We ran HISS on an O vacancy near the interface of Hf0.5Zr0.5O2/SiO2 on Si(001) (0.1 Å into the amorphous Hf0.5Zr0.5O2 from interface 3, the second interface of SiO2 with Hf0.5Zr0.5O2, at a site bonded to 1 Si + 1 Zr, Fermi level at the VBM of Si, against O2 molecules) (remark: one site in one model; not checked against measurements) and found that its formation energy of the +1 charge state is 7.06 eV and its formation energy of the 0 charge state is 6.20 eV.

We ran ωB97X-D3(BJ) on the product-side complex in the gas-phase protolytic ligand exchange IrCl3 + HI → IrCl2I + HCl (triplet state) and found that its distance between the Ir and Cl atoms whose bond is broken in the reaction is 2.44 Å, its iridium-chlorine bond order from Mayer analysis for the bond that the reaction breaks is 0.43, its distance between the H and I atoms whose bond is broken in the reaction is 5.10 Å, its hydrogen-iodine bond order from Mayer analysis for the bond that the reaction breaks is 0.00, its r_Ir–I (bond formed during the reaction) is 2.46 Å and its Mayer bond order (MBO) of the Ir–I bond created during the reaction is 1.32.

When a Ga atom (neighbours O at 1.82, 1.84, 1.84 and 1.87 Å; nearest metal Ga at 3.08 Å) in InGaZnO4 (amorphous) (defect-free, melt-quenched sample 2) is calculated with HSE06 ΔSCF on r²SCAN geometries (remark: not checked against measurements; a learned potential made the glass), the E_B(Ga 2p) − ⟨E_B(Ga 2p, defect-free film)⟩ is -0.03 eV.

When the gas-phase dissociative ionization e⁻ + c-C4H2F4 → C4HF4 (SMILES FC1(F)[C]=CC1(F)F) + H⁺ + 2 e⁻ (parent molecule: 3,3,4,4-tetrafluorocyclobutene) is calculated with B2GP-PLYP-D3(BJ)//ωB97X-D3(BJ) (remark: this method's mean absolute error is over its lab check's limit), the reaction threshold energy from thermochemistry at 0 K is 18.53 eV.